{"formula": "180° domain wall on (010) in polar orthorhombic (Pca21) Hf0.5Zr0.5O2", "case": "with the tetragonal pattern kept and the polar layers shifted by half a cell, cations ordered in planes that alternate along c", "xc": "HSE06 on r2SCAN+rVV10 geometries", "remark": "not checked against measurements", "domain wall energy [mJ/m²]": 294.8, "areal energy barrier for the whole domain wall to move by one step, oxygen not leaving its cation tetrahedron [mJ/m²]": 86.4}
{"formula": "180° domain wall on (010) in polar orthorhombic (Pca21) HfO2", "case": "Pbca-like wall (tetragonal pattern reversed, polar layers in register), +2% biaxial strain across the polar axis", "xc": "r2SCAN+rVV10", "remark": "not checked against measurements", "domain wall energy [mJ/m²]": 9.4, "areal energy barrier for the whole domain wall to move by one step, oxygen not leaving its cation tetrahedron [mJ/m²]": 692.4, "lattice depinning field of a rigid domain wall at 0 K for the path keeping oxygen in its cation tetrahedron [MV/cm]": 43, "change in polarization across the wall, with oxygen staying in its cation tetrahedron [μC/cm²]": 93.4, "domain-wall expansion (wall-normal) [pm]": -4}
{"formula": "180° wall between polar domains on the (21-30) plane of wurtzite BeO", "case": "IDB* inversion domain boundary, kinks every 2½ unit cells, wall step by motion of these kinks, biaxial strain of +2% normal to the c axis", "xc": "LDA on r2SCAN+rVV10 geometries", "remark": "not checked against measurements", "domain wall energy [mJ/m²]": 254.6, "ΔE‡ for a one-step displacement of the whole domain wall, per wall area [mJ/m²]": 178.0}
{"formula": "180° wall between polar domains on the (10-10) plane of wurtzite BN", "case": "zigzag domain wall with the IDB* atomic structure", "xc": "r2SCAN+rVV10", "remark": "not checked against measurements", "domain wall energy [mJ/m²]": 835.9, "polarisation change across the domain wall [μC/cm²]": 426.3}
{"formula": "180° domain wall on (010) in polar orthorhombic (Pca21) Hf0.375Zr0.625O2", "case": "tetragonal order parameter reversed, polar layers in phase, local symmetry Pbca, one randomly generated arrangement with 168 sites", "xc": "r2SCAN+rVV10", "remark": "not checked against measurements", "domain wall energy [mJ/m²]": -30, "mean barrier for the wall to move one step, held flat (with oxygen crossing the cation plane) [mJ/m²]": 230}
{"formula": "180° domain wall on (100) in polar orthorhombic (Pca21) ZrO2", "case": "with the tetragonal pattern reversed and the polar layers in register", "xc": "HSE06 on r2SCAN+rVV10 geometries", "remark": "not checked against measurements", "domain wall energy [mJ/m²]": 302.8, "areal energy barrier for the whole domain wall to move by one step, oxygen not leaving its cation tetrahedron [mJ/m²]": 822.7}
{"formula": "180° wall between polar domains on the (21-30) plane of wurtzite GaP", "case": "array of kinks spaced 2.5 cells apart on an IDB*, wall moves as the kinks move", "xc": "HSE06 on r2SCAN+rVV10 geometries", "remark": "not checked against measurements", "domain wall energy [mJ/m²]": 272.9, "ΔE‡ for a one-step displacement of the whole domain wall, per wall area [mJ/m²]": 194.8}
{"formula": "180° wall between polar domains on the (21-30) plane of wurtzite Al0.250Ga0.750N", "case": "IDB* wall with one kink per 2.5 unit cells, moving by kink propagation, one random alloy configuration with 216 sites", "xc": "HSE06 on r2SCAN+rVV10 geometries", "remark": "not checked against measurements", "domain wall energy [mJ/m²]": 354}
{"formula": "(100) boundary between ferroelectric domains with polarizations 180° apart in tetragonal BaTiO3", "case": "both lattice directions normal to the polar axis strained by -3%", "xc": "r2SCAN+rVV10", "remark": "not checked against measurements", "domain wall energy [mJ/m²]": 33.1, "ΔE‡ for a one-step displacement of the whole domain wall, per wall area [mJ/m²]": 168.9, "zero-barrier field for rigid domain-wall motion at 0 K [MV/cm]": 9.0, "polarisation change across the domain wall [μC/cm²]": 107.1, "domain-wall expansion (wall-normal) [pm]": 2, "largest Bloch-like polar displacement in the wall [Å]": 0.000}
{"formula": "the 180° domain wall on (100) in tetragonal KNbO3", "case": "at -2% biaxial strain across the polar axis", "xc": "PBEsol", "remark": "not checked against measurements", "domain wall energy [mJ/m²]": 26.1, "polarisation change across the domain wall [μC/cm²]": 107.0}
{"formula": "the 180° domain wall on (11-20) in wurtzite AlN", "case": "the armchair inversion boundary, at -2% biaxial strain across the polar axis", "xc": "r2SCAN+rVV10", "remark": "not checked against measurements", "domain wall energy [mJ/m²]": 330.1, "ΔE‡ for a one-step displacement of the whole domain wall, per wall area [mJ/m²]": 374.8, "zero-barrier field for rigid domain-wall motion at 0 K [MV/cm]": 31, "polarisation change across the domain wall [μC/cm²]": 289.3}
{"formula": "180° wall between polar domains on the (11-20) plane of wurtzite AgI", "case": "(11-20) armchair IDB, εxx = εyy = -3% with z ∥ c", "xc": "HSE06 on r2SCAN+rVV10 geometries", "remark": "not checked against measurements; the cell's two walls may interact; a lower form on the path isn't counted", "domain wall energy [mJ/m²]": 74, "ΔE‡ for a one-step displacement of the whole domain wall, per wall area [mJ/m²]": 50.6}
{"formula": "180° wall between polar domains on the (31-40) plane of wurtzite InN", "case": "IDB* inversion domain boundary, kinks every 3½ unit cells, wall step by motion of these kinks, biaxial strain of -2% normal to the c axis", "xc": "PBEsol", "remark": "not checked against measurements; one structure has almost no gap", "domain wall energy [mJ/m²]": 255.8, "ΔE‡ for a one-step displacement of the whole domain wall, per wall area [mJ/m²]": 123.1}
{"formula": "(100) boundary between ferroelectric domains with polarizations 180° apart in tetragonal PbTi0.750Zr0.250O3", "case": "180-site random alloy, single realization", "xc": "r2SCAN+rVV10", "remark": "not checked against measurements", "domain wall energy [mJ/m²]": 166, "mean ΔEDW,mig (flat wall, single step) [mJ/m²]": 62}
{"formula": "180° wall between polar domains on the (10-10) plane of wurtzite Al0.833B0.167N", "case": "IDB* zigzag inversion boundary, a single random decoration of 216 lattice sites", "xc": "r2SCAN on r2SCAN+rVV10 geometries", "remark": "not checked against measurements", "domain wall energy [mJ/m²]": 243, "mean ΔEDW,mig (flat wall, single step) [mJ/m²]": 461}
{"formula": "180° wall between polar domains on the (11-20) plane of wurtzite Al0.833Lu0.167N", "case": "armchair IDB, one random alloy configuration, 240 sites", "xc": "LDA on r2SCAN+rVV10 geometries", "remark": "not checked against measurements", "domain wall energy [mJ/m²]": 267}
{"formula": "the 180° domain wall on (110) in polar orthorhombic (Pca21) Zr0.75Hf0.25O2", "case": "a twin that exchanges a and b, by the operation (b,-a,-c), cations ordered with one Hf in each 12-atom cell", "xc": "r2SCAN+rVV10", "remark": "not checked against measurements; the cell's two walls differ", "domain wall energy [mJ/m²]": 526.1, "areal energy barrier for the whole domain wall to move by one step, oxygen not leaving its cation tetrahedron [mJ/m²]": 59.3}
{"formula": "head-to-tail 90° domain wall on (101) in tetragonal PbTiO3", "xc": "r2SCAN+rVV10", "remark": "not checked against measurements", "domain wall energy [mJ/m²]": 69.5, "ΔE‡ for a one-step displacement of the whole domain wall, per wall area [mJ/m²]": 8.0, "polarisation change across the domain wall [μC/cm²]": 142.2, "domain-wall expansion (wall-normal) [pm]": 1, "largest Bloch-like polar displacement in the wall [Å]": 0.000}
{"formula": "180° wall between polar domains on the (31-40) plane of wurtzite ZnSe", "case": "array of kinks spaced 3.5 cells apart on an IDB*, wall moves as the kinks move", "xc": "r2SCAN", "remark": "not checked against measurements", "domain wall energy [mJ/m²]": 151.3, "ΔE‡ for a one-step displacement of the whole domain wall, per wall area [mJ/m²]": 59.1, "polarisation change across the domain wall [μC/cm²]": 115.3}
{"formula": "the 180° domain wall on (10-10) in wurtzite Al0.667Sc0.333N", "case": "the zigzag inversion boundary IDB*, one random arrangement of 216 sites", "xc": "r2SCAN on r2SCAN+rVV10 geometries", "remark": "not checked against measurements", "domain wall energy [mJ/m²]": 163, "mean ΔEDW,mig (flat wall, single step) [mJ/m²]": 344}
{"formula": "180° domain wall on (010) in polar orthorhombic (Pca21) Hf0.889La0.056Ta0.056O2", "case": "tetragonal order parameter not reversed, polar layers in phase, one randomly generated arrangement with 216 sites", "xc": "r2SCAN+rVV10", "remark": "not checked against measurements; a layer may have turned towards the monoclinic phase", "domain wall energy [mJ/m²]": 331}
{"formula": "180° wall between polar domains on the (10-10) plane of wurtzite CuBr", "case": "IDB* zigzag inversion domain boundary, +3% biaxial strain perpendicular to the c axis", "xc": "r2SCAN", "remark": "not checked against measurements", "domain wall energy [mJ/m²]": 21.7, "ΔE‡ for a one-step displacement of the whole domain wall, per wall area [mJ/m²]": 49.5, "polarisation change across the domain wall [μC/cm²]": 52.9}
{"formula": "180° wall between polar domains on the (10-10) plane of wurtzite LiI", "case": "zigzag domain wall with the IDB* atomic structure", "xc": "r2SCAN+rVV10", "remark": "not checked against measurements", "domain wall energy [mJ/m²]": 27.8, "ΔE‡ for a one-step displacement of the whole domain wall, per wall area [mJ/m²]": 61.1, "zero-barrier field for rigid domain-wall motion at 0 K [MV/cm]": 18, "polarisation change across the domain wall [μC/cm²]": 44.7}
{"formula": "the 180° domain wall on (31-40) in wurtzite MgSe", "case": "an IDB* with a kink every 3½ cells, whose step moves those kinks", "xc": "r2SCAN+rVV10", "remark": "not checked against measurements", "domain wall energy [mJ/m²]": 92.8, "ΔE‡ for a one-step displacement of the whole domain wall, per wall area [mJ/m²]": 46.5, "zero-barrier field for rigid domain-wall motion at 0 K [MV/cm]": 19, "polarisation change across the domain wall [μC/cm²]": 101.0}